{"formula": "C6H14N4O4Te2", "sg": "P-1", "xc": "SOGGA11", "remark": "doubtful", "hole mass (harmonic mean over directions) [m_e]": 1.855}
{"formula": "CdGeO3", "sg": "R-3c", "case": "pressurized to 20 GPa", "xc": "DFT (LDA)", "hole mass (harmonic mean over directions) [m_e]": 1.847}
{"formula": "Tl2HCl", "sg": "P4/mmm", "xc": "OFR2", "hole mass (harmonic mean over directions) [m_e]": 0.331}
{"formula": "pre-perovskite PbTiO3", "sg": "I4/m", "case": "pressurized to 10 GPa", "xc": "DFT-PBEsol", "hole mass (harmonic mean over directions) [m_e]": 0.945}
{"formula": "corundum-type In2O3", "sg": "R-3c", "case": "-4.5% uniaxial strain along [1-100]", "xc": "mBJ", "remark": "doubtful", "hole mass (harmonic mean over directions) [m_e]": 1.633}
{"formula": "C10H22", "sg": "P-1", "xc": "HISS", "remark": "doubtful", "hole mass (harmonic mean over directions) [m_e]": 2.386}
{"formula": "CsY2TlTe4", "sg": "P-6m2", "case": "+2.4% biaxial strain in the (0001) plane, other dimensions held", "xc": "DFT-PBEsol", "hole mass (harmonic mean over directions) [m_e]": 0.600, "energy relative to the unstrained cell [meV/atom]": 8.193, "mean in-plane stress, positive in tension [GPa]": 1.560}
{"formula": "Al5InP2As4", "sg": "P3m1", "case": "+1% uniaxial strain parallel to [1-100]", "xc": "TM", "hole mass (harmonic mean over directions) [m_e]": 0.314, "uniaxial stress, positive in tension [GPa]": 1.034}